DFT results

ωB97M-V/SMD//B3LYP-D4 with no outer waters predicts that the water-solvated [Mn(H<sub>3</sub>SiO<sub>4</sub>)<sub>2</sub>(H<sub>2</sub>O)<sub>4</sub>] complex (octahedral, sextet, ligand bound by 2 O, protonated at O ×6; ligand, in any protonation state: silicate) has a lowest Wiberg bond order from Mn to the ligand's O of 0.21, a highest Wiberg bond order from Mn to the ligand's O of 0.25, a lowest Wiberg bond order from Mn to water of 0.10 and a highest Wiberg bond order from Mn to water of 0.14.
r2SCAN+rVV10 predicts that the band of the antisymmetric C-H stretch of CH3 bonded to N (the higher in wavenumber of 2 such; 3 modes per cell) at the reacting site after the step Ge-H* + Hf(NMe2)4 → Ge-Hf(NMe2)3* + HNMe2 on fully H-covered Ge(111) surface (one terminal H per first-layer Ge) (simulation cell of 1.2 nm²) (remark: not checked against measurements; the product may have lower forms) has an infrared intensity (per cell, field normal to the surface) of 0.9 km/mol.
r2SCAN+rVV10 predicts that a bilayer of GaSe-type GaInTe2 (Te-Ga-In-Te from the bottom) on GaSe-type GaInTe2 (Te-In-Ga-Te from the bottom) sliding from AbbA BccB to AbbA CaaC stacking (registry given bottom first, anions in caps) (remark: not checked against measurements) has a sliding barrier per area of 1.398 meV/Å², a 2D elastic constant C11 of one layer of 56.8 N/m and a 2D elastic constant C12 of one layer of 14.6 N/m.
r²SCAN predicts that a freestanding (111) thin film (t = 1.09 nm) of Al2 Sc1 (space group Fd-3m, No. 227) (9 atomic planes, Al termination top and bottom, bulk-truncated d<sub>12</sub>(Al–Sc) = 1.64 Å, 300 K, I ∥ [1-21]) (remark: not checked against measurements) has a ballistic conductance per width of 7.60 G₀/nm, a ballistic conductance per cross-sectional area of 0.540 ×10¹⁵ S/m², a ratio to the bulk's ballistic conductance per area of 0.986 and a ratio to the bulk's conductivity (at the same constant relaxation time) of 0.963.
r2SCAN on r2SCAN+rVV10 geometries predicts that the reaction Si-H + CH3OH → Si-OCH3 + H2 of one molecule with one Si-H bond in hydrogenated amorphous silicon carbide (SiC:H) with 42% H (modelled as Si40C44H60) (at one 1.49 Å bond picked for a low transition state, with the attacked Si bonded to 1 H and 3 C, and the leaving H to 1 Si) (remark: the same calculation in r2SCAN+rVV10 missed its lab check on reaction energies; the glass is a bond-switching model) has a reaction energy (from the free gas and the empty glass, with the by-product removed to the gas, negative if favourable) of -0.66 eV.
r²SCAN gives a Ga atom (bonded to 4 O; 3.55 Å from the defect) at an O vacancy holding two H (charge +2; as one H on metal and a hydroxyl; the missing O was bonded to 1 In and 2 Ga; nearest metals Ga at 1.8 Å, Ga at 1.9 Å, In at 2.3 Å, Ga at 3.1 Å and Ga at 3.3 Å) in amorphous In-Ga-O with In:Ga = 1:5 (remark: such values missed their lab check; a learned potential made the glass) a quadrupole coupling C_Q of ⁷¹Ga of -25.7 MHz and a field-gradient asymmetry η of 0.65.
r²SCAN gives a defect pair of a vacant O site and interstitial H in tetragonal SrTiO<sub>3</sub> (space group I4/mcm, No. 140) (charge +1, Cs but nearly C2v symmetry, local vibrational mode: the 3rd highest of 3, a bend or wag of H across its bonds to Ti and Ti) (remark: the perfect host has unstable modes in r2SCAN; the H fills the vacancy; may lie within the host's longitudinal optical band) a harmonic wavenumber of 865 cm-1 and a harmonic wavenumber (70-site cell, one k-point) of 867 cm-1.
r²SCAN gives zirconium interstitial in amorphous TaB<sub>2</sub> (inserted into the largest voids, then relaxed, average over sites) (remark: a learned potential made the glass) a Bader charge of Zr (at the easiest hop's saddle) of 1.42 e, a Bader volume of Zr (at the easiest hop's saddle) of 12.9 Å³, a magnetic moment of Zr (at the easiest hop's saddle) of 0 μB and a distance from Zr to its nearest atom (at the easiest hop's saddle) of 2.25 Å.
r²SCAN predicts that a K-on-Si substitution in Mo3 Si1 (space group Pm-3n, No. 223) has a Bader charge of K of 0.37 e, a magnetic moment of K of 0 μB, a relaxation volume of 10.7 Å³ and a shortest K-Mo distance of 2.84 Å.
HISS gives a defect pair of a Si-on-C antisite and interstitial O in 4H-SiC (quasi-cubic C site, spin moment 1 μB in charge state +3 and 0 μB in charge state +2) (remark: one charge is never the lowest (negative U); this method missed its lab check) a transition level above valence band (+3/+2) of 0.25 eV and a transition level below conduction band (+3/+2) of 3.43 eV.
r2SCAN ΔSCF predicts that a defect pair of a S-on-O substitution and interstitial Ga in β-Ga<sub>2</sub>O<sub>3</sub> (space group C2/m, No. 12) (charge +3, on the Ga site with 4 O at 1.84 to 1.87 Å and the O site with 3 Ga at 1.84 to 1.94 Å, atom: O with 4 Ga at 1.90 to 2.15 Å, 1.9 Å from the defect) (remark: such values missed their lab check) has a core-level O 1s binding-energy shift (relative to the same site in the perfect crystal) of 1.83 eV, a core-level O 1s binding-energy shift (relative to the mean over O's sites in the perfect crystal) of 1.60 eV, an initial-state part of the O 1s shift (relative to the same site in the perfect crystal) of 2.04 eV and a final-state (screening) part of the O 1s shift (relative to the same site in the perfect crystal) of -0.21 eV.
GGA-PBEsol predicts that interstitial Mn in zircon (ZrSiO<sub>4</sub>) (lowest-energy structure on the migration pathway) (remark: not checked against measurements) has a relaxation volume (charge 0) of 10.3 Å³.
r2SCAN+rVV10 predicts that the reaction B-N + HBr → B-Br + H-N of one molecule with one B-N bond in amorphous SiBCN (hydrogen content 8 at.%, cell composition Si<sub>28</sub>B<sub>24</sub>N<sub>54</sub>C<sub>8</sub>H<sub>10</sub>) (selected typical bond: 1.43 Å, target B coordination: 2 N and 1 C, leaving N coordination: 2 B and 1 Si, angles to the bond at that N: 107°, 120°) (remark: the glass is a bond-switching model; other bonds change too; this glass's gap and easiest reactions may be those of defects; the attacked bond doesn't fully break) has a zero-point correction to the reaction energy (from the free gas and the empty glass) of 0.18 eV.
r2SCAN+rVV10 gives one O2 molecule on free-standing monolayer 1H-MoS2 with a vacancy of one Mo and three of its S neighbours (cut from the upper face) (dissociatively chemisorbed) (remark: the defect has reconstructed, with an atom moved to another site; one such state, which may not be the lowest) a largest displacement of an atom of the sheet of 0.71 Å, a net spin moment of 0.00 μB, a size of the largest atomic moment that opposes the main one (in its PAW sphere) of 0.45 μB and a size of the largest atomic moment (in its PAW sphere) of 0.52 μB.
PBEsol on HSE06 geometries predicts that a Cr-on-Zr substitution in monoclinic ZrO<sub>2</sub> (charge -1, spin 3/2, about C1 symmetry, nucleus: Zr with 7 O at 2.05 to 2.31 Å, 3.3 Å from the atom with the most spin) has a net spin on the atom (in its Voronoi cell) of 0.009 electrons.
HSE06 on r2SCAN geometries predicts that a Zn atom (bonded to 5 O; to 4 O without the defect; 3.98 Å from the defect) at interstitial H (charge -1; as a hydroxyl; nearest metals Zn at 2.6 Å, Zn at 2.6 Å, Zn at 2.6 Å, Ga at 2.7 Å and Zn at 2.7 Å) in amorphous mixed oxide of indium, gallium and zinc in the atomic proportions 1:3:6 (remark: such values missed their lab check; a learned potential made the glass; metals trap two of the electrons, and in HSE06 such forms are almost never as stable as charge +1; includes a lasting rearrangement of the glass; the sign means little, as η is near 1) has a quadrupole coupling C_Q of ⁶⁷Zn of -13.9 MHz.
rev-vdW-DF2 gives magnesium incorporated at one Si lattice site 5.6 Å beneath the ZrSi<sub>2</sub>(021) surface (Si-terminated) (c shortest, b longest axis (c < a < b)) a height of Mg above the clean surface's top atoms of -5.82 Å, a displacement of Mg from the lattice site of 0.63 Å, a distance from Mg to the nearest Si of 2.67 Å, a distance from Mg to the nearest Zr of 2.76 Å, a Bader charge of Mg of 1.35 e and a largest displacement of a host atom of 0.29 Å.
rev-vdW-DF2 gives the reaction AlH(Me-amd)* → Al(Me-amd)* + H* on Al/Ru-terminated RuAl(110) (Me-amd: N,N'-dimethylacetamidinate) a Al-H distance in the transition state (breaking bond) of 2.54 Å, a magnitude of the transition state's imaginary frequency (rigid slab) of 424 cm-1, a net Bader charge on the adsorbate in the transition state of 0.92 e and a zero-point correction to the forward barrier of -0.05 eV.
r2SCAN ΔSCF on r2SCAN+rVV10 geometries gives a C atom (bonded to 3 H and N; one of 10 alike) of intact adsorbed Ta(NMe2)5 on clean (100) facet of the cubic polymorph of TaN (distorted structure) (adsorbed at a surface density of 0.65 × 10¹⁴ per cm²) (remark: not checked against measurements; the thin slab distorts; the surface is metastable, as it has a lower form; partly dissociated, with a bond stretched by over 18%; the slab is probably too thin, so it may be 0.4 eV off) a core-level C 1s binding-energy shift (relative to C bonded to 3 H and N in gaseous Ta(NMe2)5, after adding the adsorbate-free surface's work function) of -1.27 eV, an initial-state part of the C 1s shift (relative to C bonded to 3 H and N in gaseous Ta(NMe2)5, after adding the adsorbate-free surface's work function) of 0.78 eV and a final-state (screening) part of the C 1s shift (relative to C bonded to 3 H and N in gaseous Ta(NMe2)5, after adding the adsorbate-free surface's work function) of -2.05 eV.
r2SCAN molecular dynamics predicts that the recoil ejection of Hf from the surface of bare (-111)-oriented monoclinic HfO<sub>2</sub> surface (kick 50° from the outward normal at a random open azimuth to the Hf atom, which has 6 Hf-O bonds to the surface and lies 0.91 Å below the highest atom, 1.31 nm² cell at 0 K, one trajectory after a recoil of 37.87 eV, the departing fragment being the kicked atoms with any ligands that hung on them, less any that have broken away) has a force pulling the departing fragment back (at 113.16 fs) of 6.49 eV/Å, a force pulling the departing fragment back (at 141.49 fs) of 0.97 eV/Å, a force pulling the departing fragment back (at 176.2 fs) of -1.29 eV/Å and a force pulling the departing fragment back (at 205.92 fs) of 0.92 eV/Å.
transition-state theory with Eckart tunneling on PW6B95-D3(BJ)//ωB97X-D3(BJ) gives the gas-phase protolysis Cu(hfac)(vtms) + HI → Cu(vtms)I + Hhfac (Hhfac: hexafluoroacetylacetone (enol), hfac: hexafluoroacetylacetonate, vtms: vinyltrimethylsilane, SiC5H12) (remark: the same calculation in ωB97M-V missed its lab check on rates) a log10 of the rate constant in cm³ molecule⁻¹ s⁻¹ (100 °C, high-pressure limit) of -14.9, a log10 of the rate constant in cm³ molecule⁻¹ s⁻¹ (200 °C, high-pressure limit) of -14.8, a log10 of the rate constant in cm³ molecule⁻¹ s⁻¹ (300 °C, high-pressure limit) of -14.6 and a log10 of the rate constant in cm³ molecule⁻¹ s⁻¹ (400 °C, high-pressure limit) of -14.5.
r2SCAN+rVV10 on r2SCAN geometries gives the recoil ejection of O from the surface of bare bixbyite In2O3(111) (outermost O atom with 3 O-In bonds to the surface, recoil along the outward surface normal, 1.78 nm² cell, 0 K) (remark: not checked against measurements; not converged with the k-mesh) a frozen-atom removal energy (to take neutral O far away with every atom frozen) of 6.03 eV.
r²SCAN gives Ga1 N1 (space group F-43m, No. 216) (pure shear stress on the (111) plane in the [11-2] direction) a true shear stress (at 1.4% shear strain) of 1.12 GPa, a true shear stress (at 3.5% shear strain) of 2.67 GPa, a true shear stress (at 7% shear strain) of 4.92 GPa, a true shear stress (at 10.5% shear strain) of 6.84 GPa, a true shear stress (at 14% shear strain) of 8.45 GPa and a true shear stress (at 17.5% shear strain) of 9.83 GPa.
r²SCAN gives cleavage fracture on a (111) plane decorated with Ta_Ir substitutional defects in Ir (space group Fm-3m, No. 225) (Ta areal density 3.91 nm⁻², i.e. 1 per 4 in-plane primitive cells, uncharged cell, interlayer spacing 2.22 Å at the cut) (remark: not checked against measurements) a relaxed work of separation (both faces together) of 5.26 J/m².